{"compound": "aqueous-phase hydrolysis of the Sn-O linkage by H3O⁺ in the Sn(OH)2F-OSn(OH)3 cluster representing SnO2", "system": "hydrolysis in 1 M etchant with 3 extra explicit solvent waters", "method": "ωB97M-V/C-PCM//B3LYP-D4", "remark": "this method missed its lab check; the change with temperature is unreliable; the metal has fewer neighbors than in many solids, so may react far more easily than its film; the metal may hold too few waters; ωB97M-V's barriers on metals are below measured ones; forms with a further bridge, which can be much lower, were left out", "log10 of the pseudo-first-order Eyring rate constant per bond in s⁻¹ at 80 °C and 1 mol/L etchant": 4.9, "log10 of the pseudo-first-order Eyring rate constant per bond in s⁻¹ at 160 °C and 1 mol/L etchant": 6.3}
{"compound": "hydrolytic cleavage of the Si–O bond in aqueous Si(OH)3-OH", "system": "extra explicit H2O: 4, medium: pure water, mechanism: associative", "method": "LC-ωPBE-D3(BJ)/SMD//B3LYP-D4", "remark": "this method missed its lab check; the change with temperature is unreliable", "log10 of the reaction rate per bond in 1/s from the Eyring equation for pure water at 80 °C": -1.7, "log10 of the reaction rate per bond in 1/s from the Eyring equation for pure water at 160 °C": -1.0}
{"compound": "V–O bond cleavage in VO(OH)2-OVO(OH)2 (a cluster model of V2O5) by F⁻ in aqueous solution", "system": "plus 3 explicit H2O, etchant conc. 1 M, route beginning with attachment of the incoming group to the metal", "method": "ωB97M-V/C-PCM//B3LYP-D4", "remark": "this method missed its lab check; the change with temperature is unreliable; the vibrations don't confirm a saddle; the metal has fewer neighbors than in many solids, so may react far more easily than its film; the metal may hold too few waters; ωB97M-V's barriers on metals are below measured ones; forms with a further bridge, which can be much lower, were left out", "log10 of the pseudo-first-order Eyring rate constant per bond in s⁻¹ at 80 °C and 1 mol/L etchant": 5.0}
{"compound": "Si-Si bond of the silicon cluster model SiH3-SiH3 undergoing oxidation by H2SO5 in aqueous solution", "system": "one-step oxidation by 1 molar preassociated etchant with 3 added explicit waters", "method": "r2SCAN-D4/SMD//B3LYP-D4", "remark": "this method missed its lab check; another saddle is lower in this method", "log10 of the reaction rate per bond in 1/s from the Eyring equation at 25 °C with the preassociated etchant complex at 1 M": -3.0}
{"compound": "aqueous cleavage of the Si-H bond of SiH-H at an edge of a ten-atom, H-capped silicon cage mimicking a (100) face, by HF2⁻", "system": "microsolvated by 3 extra waters, 1 mol/L etchant, associative route", "method": "ωB97M-V/C-PCM//B3LYP-D4", "remark": "this method missed its lab check; the change with temperature is unreliable", "log10 of the pseudo-first-order Eyring rate constant per bond in s⁻¹ at 80 °C and 1 mol/L etchant": -3.0}
{"compound": "scission of the hafnium–oxygen bond of Hf(OH)3-OTi(OH)3, a cluster model of doped or mixed HfO2, by HCl in water", "system": "with 3 extra waters treated explicitly, 1 mol L⁻¹ preassembled etchant, metal first coordinates the incoming group", "method": "r2SCAN-D4/SMD//B3LYP-D4", "remark": "this method missed its lab check; the change with temperature is unreliable; the metal has fewer neighbors than in many solids, so may react far more easily than its film; the metal may hold too few waters; ωB97M-V's barriers on metals are below measured ones; forms with a further bridge, which can be much lower, were left out", "log10 of the reaction rate per bond in 1/s from the Eyring equation at 80 °C with the preassociated etchant complex at 1 M": 3.1}
{"compound": "aqueous-phase silicon–nitrogen bond scission by two HF in silicon nitride modeled as the Si(NHSiH3)(NH2)2-NH2 cluster", "system": "3 additional explicit water molecules, 1 M preassociated etchant, associative pathway", "method": "LC-ωPBE-D3(BJ)/SMD//B3LYP-D4", "remark": "this method missed its lab check; the change with temperature is unreliable; ωB97M-V's Si-N barriers are far below those from measured etch rates", "log10 of the reaction rate per bond in 1/s from the Eyring equation at 80 °C with the preassociated etchant complex at 1 M": 6.1}
{"compound": "Ge–Si bond oxidation by peracetic acid in water (Ge(GeH3)(SiH3)(OH)–SiH3 cluster model of SiGe)", "system": "stepwise oxidative pathway, 1 M etchant, 3 added explicit waters", "method": "r2SCAN-D4/SMD//B3LYP-D4", "remark": "this method missed its lab check; the vibrations don't confirm a saddle; ωB97M-V's barriers for Ge and SiGe are far above those from measured etch rates", "log10 of the pseudo-first-order Eyring rate constant per bond in s⁻¹ at 25 °C and 1 mol/L etchant": 0.7}
{"compound": "acid hydrolysis of the Si-H bond of Si(GeH3)3-H (a cluster model of SiGe) with H3O⁺ in aqueous solution", "system": "microsolvated by 3 additional H2O, c(etchant) = 1 mol/L, direct path without an adduct", "method": "PBE0-D3(BJ)/SMD//B3LYP-D4", "remark": "this method missed its lab check; the change with temperature is unreliable; probably too high, as the hydronium must stay beside the bond", "log10 of the pseudo-first-order Eyring rate constant per bond in s⁻¹ at 80 °C and 1 mol/L etchant": -8.6, "log10 of the pseudo-first-order Eyring rate constant per bond in s⁻¹ at 160 °C and 1 mol/L etchant": -6.3}
{"compound": "Ti-O bond-breaking reaction in aqueous etching of Ti silicate by the F⁻ ion (cluster model TiF3-OSi(OH)3)", "system": "plus 3 explicit H2O, etchant conc. 1 M, route beginning with attachment of the incoming group to the metal", "method": "PBE0-D3(BJ)/SMD//B3LYP-D4", "remark": "this method missed its lab check; the change with temperature is unreliable; the metal has fewer neighbors than in many solids, so may react far more easily than its film; the metal may hold too few waters; ωB97M-V's barriers on metals are below measured ones; forms with a further bridge, which can be much lower, were left out", "log10 of the pseudo-first-order Eyring rate constant per bond in s⁻¹ at 80 °C and 1 mol/L etchant": 7.2}
{"compound": "scission of the Si-N bond of Si(NH2)3-NH2 (a Si3N4 model cluster) by HF2⁻ in aqueous solution", "system": "microsolvated by 2 extra waters, 1 mol/L etchant, associative route", "method": "r2SCAN-D4/SMD//B3LYP-D4", "remark": "this method missed its lab check; the change with temperature is unreliable; ωB97M-V's Si-N barriers are far below those from measured etch rates", "log10 of the pseudo-first-order Eyring rate constant per bond in s⁻¹ at 80 °C and 1 mol/L etchant": 5.8}
{"compound": "Al–O bond cleavage in AlF2(H2O)-OAl(OH)2(H2O) (a cluster model of Al2O3) by OH⁻ in aqueous solution", "system": "hydrolysis in 1 M etchant with 3 extra explicit solvent waters", "method": "LC-ωPBE-D3(BJ)/SMD//B3LYP-D4", "remark": "this method missed its lab check; the change with temperature is unreliable; the metal has fewer neighbors than in many solids, so may react far more easily than its film; the metal may hold too few waters; ωB97M-V's barriers on metals are below measured ones; forms with a further bridge, which can be much lower, were left out", "log10 of the pseudo-first-order Eyring rate constant per bond in s⁻¹ at 80 °C and 1 mol/L etchant": 10.0}
{"compound": "Si–N bond scission by NH4⁺/HF2⁻ in water for the Si(NH2)3-N(SiH3)2 cluster model of silicon nitride", "system": "3 additional explicit water molecules, 1 M preassociated etchant, associative pathway", "method": "ωB97M-V/C-PCM//B3LYP-D4", "remark": "this method missed its lab check; the change with temperature is unreliable; probably overstates the barrier, as another protonated group would leave first; a lower path may exist; ωB97M-V's Si-N barriers are far below those from measured etch rates", "log10 of the reaction rate per bond in 1/s from the Eyring equation at 80 °C with the preassociated etchant complex at 1 M": -0.9}
{"compound": "the aqueous cleavage of the Zn-O bond of Zn(OH)(H2O)2-OSn(OH)3 (a cluster model of an oxide of In, Ga, Zn or Sn, such as IGZO or ITO) by oxalic acid", "system": "3 further explicit waters, etchant at 1 mol/L, a path on which the metal first binds the new group", "method": "PBE0-D3(BJ)/SMD//B3LYP-D4", "remark": "this method missed its lab check; the change with temperature is unreliable; the metal has fewer neighbors than in many solids, so may react far more easily than its film; the metal may hold too few waters; ωB97M-V's barriers on metals are below measured ones; forms with a further bridge, which can be much lower, were left out", "log10 of the pseudo-first-order Eyring rate constant per bond in s⁻¹ at 80 °C and 1 mol/L etchant": 10.8}
{"compound": "Si–O bond cleavage in Si(OSiH3)(OH)2-OSiH3 (a cluster model of SiO2) by H3PO4 in aqueous solution", "system": "no further explicit solvent waters, etchant at 1 M, associative pathway", "method": "PBE0-D3(BJ)/SMD//B3LYP-D4", "remark": "this method missed its lab check; the change with temperature is unreliable", "log10 of the pseudo-first-order Eyring rate constant per bond in s⁻¹ at 80 °C and 1 mol/L etchant": 0.1, "log10 of the pseudo-first-order Eyring rate constant per bond in s⁻¹ at 160 °C and 1 mol/L etchant": 0.5}
{"compound": "Sn–O bond cleavage in Sn(OH)3-OSn(OH)3 (a cluster model of SnO2) by H3PO4 in aqueous solution", "system": "no further explicit waters, etchant at 1 mol/L, a path on which the metal first binds the new group", "method": "LC-ωPBE-D3(BJ)/SMD//B3LYP-D4", "remark": "this method missed its lab check; the change with temperature is unreliable; the metal has fewer neighbors than in many solids, so may react far more easily than its film; the metal may hold too few waters; ωB97M-V's barriers on metals are below measured ones; forms with a further bridge, which can be much lower, were left out", "log10 of the pseudo-first-order Eyring rate constant per bond in s⁻¹ at 80 °C and 1 mol/L etchant": 5.7, "log10 of the pseudo-first-order Eyring rate constant per bond in s⁻¹ at 160 °C and 1 mol/L etchant": 7.0}
{"compound": "aqueous Al–N oxidation reaction between H2O2 and the Al(OH)2(H2O)–NH2 molecular cluster model of AlN", "system": "stepwise oxidative pathway, 1 M etchant, 3 added explicit waters", "method": "DLPNO-CCSD(T)/CBS//B3LYP-D4 plus ωB97M-V/SMD solvation", "remark": "this method missed its lab check; the change with temperature is unreliable; the metal has fewer neighbors than in many solids, so may react far more easily than its film; the metal may hold too few waters; ωB97M-V's barriers on metals are below measured ones", "log10 of the pseudo-first-order Eyring rate constant per bond in s⁻¹ at 80 °C and 1 mol/L etchant": -11.3}
{"compound": "Si–N bond cleavage in SiF3-NHBH2 (a cluster model of SiBN) by HF2⁻ in aqueous solution", "system": "microsolvated by 3 extra waters, 1 mol/L etchant, associative route", "method": "DLPNO-CCSD(T)/CBS//B3LYP-D4 plus ωB97M-V/SMD solvation", "remark": "this method missed its lab check; the change with temperature is unreliable; ωB97M-V's Si-N barriers are far below those from measured etch rates", "log10 of the pseudo-first-order Eyring rate constant per bond in s⁻¹ at 80 °C and 1 mol/L etchant": 5.9}
{"compound": "acid hydrolysis of the Mo–N bond by aqueous H3O⁺ in the MoO2(OH)-NHMoO2OH cluster model of an oxidized molybdenum nitride surface", "system": "hydrolysis in 1 M etchant with 3 extra explicit solvent waters", "method": "PBE0-D3(BJ)/SMD//B3LYP-D4", "remark": "this method missed its lab check; the change with temperature is unreliable; the metal has fewer neighbors than in many solids, so may react far more easily than its film; the metal may hold too few waters; ωB97M-V's barriers on metals are below measured ones; forms with a further bridge, which can be much lower, were left out", "log10 of the pseudo-first-order Eyring rate constant per bond in s⁻¹ at 80 °C and 1 mol/L etchant": 5.4, "log10 of the pseudo-first-order Eyring rate constant per bond in s⁻¹ at 160 °C and 1 mol/L etchant": 4.8}
{"compound": "Al–N bond cleavage in AlF2(H2O)-NHAl(OH)2(H2O) (a cluster model of AlN) by H3PO4 in aqueous solution", "system": "plus 3 explicit H2O, etchant conc. 1 M, route beginning with attachment of the incoming group to the metal", "method": "ωB97M-V/C-PCM//B3LYP-D4", "remark": "this method missed its lab check; the change with temperature is unreliable; rough, as its top isn't a saddle; the metal has fewer neighbors than in many solids, so may react far more easily than its film; the metal may hold too few waters; ωB97M-V's barriers on metals are below measured ones; forms with a further bridge, which can be much lower, were left out", "log10 of the pseudo-first-order Eyring rate constant per bond in s⁻¹ at 80 °C and 1 mol/L etchant": 6.0, "log10 of the pseudo-first-order Eyring rate constant per bond in s⁻¹ at 160 °C and 1 mol/L etchant": 7.6}
{"compound": "Si–O bond cleavage in Si(OH)2F-OSiH3 (a cluster model of SiO2) by F⁻ in aqueous solution", "system": "microsolvated by 2 extra waters, 1 mol/L etchant, associative route", "method": "PBE0-D3(BJ)/SMD//B3LYP-D4", "remark": "this method missed its lab check; the change with temperature is unreliable", "log10 of the pseudo-first-order Eyring rate constant per bond in s⁻¹ at 80 °C and 1 mol/L etchant": 5.4}
{"compound": "scission of the Si-N bond of SiF3-NHSiH3 (a Si3N4 model cluster) by OH⁻ in aqueous solution", "system": "no further explicit solvent waters, etchant at 1 M, associative pathway", "method": "DLPNO-CCSD(T)/CBS//B3LYP-D4 plus ωB97M-V/SMD solvation", "remark": "this method missed its lab check; the change with temperature is unreliable; with so few waters the barrier may be far off; ωB97M-V's Si-N barriers are far below those from measured etch rates", "log10 of the pseudo-first-order Eyring rate constant per bond in s⁻¹ at 80 °C and 1 mol/L etchant": -4.8}
{"compound": "Hf(OH)3-NH2 + HF reaction in water (Hf–N cleavage, cluster model of an oxidized Hf nitride surface)", "system": "plus 3 explicit H2O, etchant conc. 1 M, route beginning with attachment of the incoming group to the metal", "method": "ωB97M-V/C-PCM//B3LYP-D4", "remark": "this method missed its lab check; the change with temperature is unreliable; the metal has fewer neighbors than in many solids, so may react far more easily than its film; the metal may hold too few waters; ωB97M-V's barriers on metals are below measured ones", "log10 of the pseudo-first-order Eyring rate constant per bond in s⁻¹ at 80 °C and 1 mol/L etchant": 4.4}
{"compound": "splitting of the Si–Si bond of the SiGe model cluster Si(OH)3-Si(GeH3)3 in water with OH⁻ as the etching species", "system": "microsolvated by 3 extra waters, 1 mol/L etchant, associative route", "method": "PBE0-D3(BJ)/SMD//B3LYP-D4", "remark": "this method missed its lab check; the change with temperature is unreliable", "log10 of the pseudo-first-order Eyring rate constant per bond in s⁻¹ at 80 °C and 1 mol/L etchant": 3.3}
{"compound": "the aqueous cleavage of the Hf-O bond of Hf(OH)3-OZr(OH)3 (a cluster model of doped or mixed HfO2) by HF2⁻", "system": "3 further explicit waters, etchant at 1 mol/L, a path on which the metal first binds the new group", "method": "ωB97M-V/C-PCM//B3LYP-D4", "remark": "this method missed its lab check; the change with temperature is unreliable; the metal has fewer neighbors than in many solids, so may react far more easily than its film; the metal may hold too few waters; ωB97M-V's barriers on metals are below measured ones; forms with a further bridge, which can be much lower, were left out", "log10 of the pseudo-first-order Eyring rate constant per bond in s⁻¹ at 80 °C and 1 mol/L etchant": 5.3}
{"compound": "Si-Si bond oxidation by H2O2 in water (silicon cluster model Si(SiH3)F2-SiH3)", "system": "stepwise oxidative pathway, 1 M etchant, 6 added explicit waters", "method": "ωB97M-V/C-PCM//B3LYP-D4", "remark": "this method missed its lab check; the change with temperature is unreliable", "log10 of the pseudo-first-order Eyring rate constant per bond in s⁻¹ at 80 °C and 1 mol/L etchant": 0.3}
{"compound": "F⁻-assisted H2O2 oxidation of the Si–H bond in SiH2(SiH3)-H in water (Si cluster model)", "system": "microsolvated by 3 additional waters, 1 M etchant with its components preassociated, oxidation via a stepwise route", "method": "DLPNO-CCSD(T)/CBS//B3LYP-D4 plus ωB97M-V/SMD solvation", "remark": "this method missed its lab check; the change with temperature is unreliable", "log10 of the reaction rate per bond in 1/s from the Eyring equation at 80 °C with the preassociated etchant complex at 1 M": -5.9}
{"compound": "aqueous-phase Y–O bond scission by HF + H3O⁺ in the Y2O3 model cluster YF2(H2O)-OY(OH)2(H2O)", "system": "with 3 extra waters treated explicitly, 1 mol L⁻¹ preassembled etchant, metal first coordinates the incoming group", "method": "ωB97M-V/SMD//B3LYP-D4", "remark": "this method missed its lab check; the change with temperature is unreliable; the metal has fewer neighbors than in many solids, so may react far more easily than its film; the metal may hold too few waters; ωB97M-V's barriers on metals are below measured ones; forms with a further bridge, which can be much lower, were left out", "log10 of the reaction rate per bond in 1/s from the Eyring equation at 80 °C with the preassociated etchant complex at 1 M": 5.9}
{"compound": "OH⁻ attack on the Si-O bond of Si(OH)3-OH in water", "system": "+1 explicit H2O, [etchant] = 1 M, associative route", "method": "DLPNO-CCSD(T)/CBS//B3LYP-D4 plus ωB97M-V/SMD solvation", "remark": "this method missed its lab check; the change with temperature is unreliable; with so few waters the barrier may be far off", "log10 of the pseudo-first-order Eyring rate constant per bond in s⁻¹ at 80 °C and 1 mol/L etchant": 5.1}
{"compound": "reaction of H2SO5 with Si(OH)F-Si in aqueous solution (Si-Si bond oxidation, (100)-like edge of a Si10 cage cluster capped with H)", "system": "microsolvated by 3 additional waters, 1 M etchant with its components preassociated, oxidation via a stepwise route", "method": "ωB97M-V/C-PCM//B3LYP-D4", "remark": "this method missed its lab check; the change with temperature is unreliable; a lower path may exist", "log10 of the reaction rate per bond in 1/s from the Eyring equation at 80 °C with the preassociated etchant complex at 1 M": -2.5, "log10 of the reaction rate per bond in 1/s from the Eyring equation at 130 °C with the preassociated etchant complex at 1 M": -1.9}
{"compound": "aqueous-phase hydrolysis of the Si-Ge linkage by H3O⁺ in the Si(GeH3)3-GeH3 cluster representing SiGe", "system": "microsolvated by 3 additional H2O, c(etchant) = 1 mol/L, direct path without an adduct", "method": "PBE0-D3(BJ)/SMD//B3LYP-D4", "remark": "this method missed its lab check; the change with temperature is unreliable; probably too high, as the hydronium must stay beside the bond; ωB97M-V's barriers for Ge and SiGe are far above those from measured etch rates", "log10 of the pseudo-first-order Eyring rate constant per bond in s⁻¹ at 80 °C and 1 mol/L etchant": -17.5, "log10 of the pseudo-first-order Eyring rate constant per bond in s⁻¹ at 160 °C and 1 mol/L etchant": -13.7}
{"compound": "aqueous Si–Ge oxidation reaction between H2O2 and the SiH2(GeH3)–GeH3 molecular cluster model of SiGe", "system": "1 additional explicit water molecule(s), etchant 1 mol/L, single-step oxidation", "method": "r2SCAN-D4/SMD//B3LYP-D4", "remark": "this method missed its lab check; the change with temperature is unreliable; ωB97M-V's barriers for Ge and SiGe are far above those from measured etch rates", "log10 of the pseudo-first-order Eyring rate constant per bond in s⁻¹ at 80 °C and 1 mol/L etchant": -8.2}